Computed values

interstitially incorporated Na in amorphous TiO2 (charge: +1, configurational average over supercells) was studied in HSE06 on r2SCAN geometries (remark: not checked against measurements; a learned potential made the glass), where its diffusion barrier for 10 Å of travel starting at the global-minimum site equals 2.43 eV.

interstitially incorporated Ir in amorphous HfSiO4 (charge: +1, configurational average over supercells) was studied in r2SCAN+rVV10 on r2SCAN geometries (remark: not checked against measurements; a learned potential made the glass), where its diffusion barrier for 10 Å of travel starting at the global-minimum site equals 2.49 eV.

an extra Al atom in hydrogenated amorphous silicon carbide (SiC:H) with 42% H (charge: +1, configurational average over supercells) was studied in r2SCAN+rVV10 on r2SCAN geometries (remark: not checked against measurements; the glass is a bond-switching model; a lower path may be missing), where its diffusion barrier for 10 Å of travel starting at the global-minimum site equals 3.01 eV.

Within PBEsol on r2SCAN geometries, In_i in a-Si:H ([H] = 10 at.%) (charge: +1, configurational average over supercells) (remark: not checked against measurements; a learned potential made the glass; a lower path may be missing; a saddle is unconfirmed; may be too low, as a lower state was found) is found to have a diffusion barrier for 10 Å of travel starting at the global-minimum site of 2.16 eV.

interstitially incorporated Al in amorphous La2O3 (charge: +3, configurational average over supercells) was studied in HSE06 on r2SCAN geometries (remark: not checked against measurements; a learned potential made the glass; may be too low, as a lower state was found; a lower path may be missing), where its diffusion barrier for 10 Å of travel starting at the global-minimum site equals 5.70 eV.

an extra Tl atom in hydrogenated amorphous silicon carbonitride (SiCN:H) with 39% H (charge +1, mean over cells) was studied in r2SCAN meta-GGA (remark: not checked against measurements; the glass is a bond-switching model), where its diffusion barrier for 10 Å of travel starting at the global-minimum site equals 0.98 eV.

Mo interstitial in a-SiBCN with 8% H (charge: +1, configurational average over supercells) was studied in PBEsol on r2SCAN geometries (remark: not checked against measurements; the glass is a bond-switching model; an electronic state is unsure; the guest binds to a flaw of the glass in some cells; may be too low, as a lower state was found; a lower path may be missing), where its diffusion barrier for 10 Å of travel starting at the global-minimum site equals 3.94 eV.

an excess Pb atom dissolved in fluorosilicate glass (SiOF) at 7% F (charge: +1, configurational average over supercells) was studied in HSE06 on r2SCAN geometries (remark: not checked against measurements; the glass is a bond-switching model), where its diffusion barrier for 10 Å of travel starting at the global-minimum site equals 1.29 eV.

Within PBEsol on r2SCAN geometries, a single Co interstitial in borosilicate glass containing four B per 15 Si atoms (charge: +1, configurational average over supercells) (remark: not checked against measurements; the glass is a bond-switching model) is found to have a diffusion barrier for 10 Å of travel starting at the global-minimum site of 0.68 eV.

magnesium interstitial in hydrogenated silicon nitride glass (SiN:H), 20 at.% hydrogen (charge: 0, configurational average over supercells) was studied in r2SCAN meta-GGA (remark: not checked against measurements; the glass is a bond-switching model; the guest binds to a flaw of the glass in some cells; a lower path may be missing), where its diffusion barrier for 10 Å of travel starting at the global-minimum site equals 3.02 eV.

Within PBEsol on r2SCAN geometries, an extra Al atom in amorphous SiOₓ with x = 1.75 (charge: 0, configurational average over supercells) (remark: not checked against measurements; the glass is a bond-switching model) is found to have a diffusion barrier for 10 Å of travel starting at the global-minimum site of 1.92 eV.

Within r2SCAN+rVV10 on r2SCAN geometries, an extra Mo atom in amorphous SiOₓ with x = 1.5 (charge +1, mean over cells) (remark: not checked against measurements; the glass is a bond-switching model; an electronic state is unsure; a saddle is unconfirmed) is found to have a diffusion barrier for 10 Å of travel starting at the global-minimum site of 1.97 eV.

Within PBEsol on r2SCAN geometries, an extra Ru atom in amorphous In2O3 (charge +4, mean over cells) (remark: not checked against measurements; a learned potential made the glass; an electronic state is unsure; charge or spin leaves the guest in some cells; a saddle is unconfirmed; a lower path may be missing) is found to have a diffusion barrier for 10 Å of travel starting at the global-minimum site of 4.68 eV.

Within PBEsol on r2SCAN geometries, an excess Ge atom dissolved in fluorosilicate glass (SiOF) at 7% F (charge: +1, configurational average over supercells) (remark: not checked against measurements; the glass is a bond-switching model) is found to have a diffusion barrier for 10 Å of travel starting at the global-minimum site of 0.63 eV.

Within r2SCAN+rVV10 on r2SCAN geometries, an added molybdenum atom in amorphous SiO2 with OH/Si = 1/6 (charge: +1, configurational average over supercells) (remark: not checked against measurements; the glass is a bond-switching model; a lower path may be missing; a saddle is unconfirmed) is found to have a diffusion barrier for 10 Å of travel starting at the global-minimum site of 3.33 eV.

interstitial In in a-SiCN:H with 39 at.% H (charge: +1, configurational average over supercells) was studied in HSE06 on r2SCAN geometries (remark: not checked against measurements; the glass is a bond-switching model), where its diffusion barrier for 10 Å of travel starting at the global-minimum site equals 0.98 eV.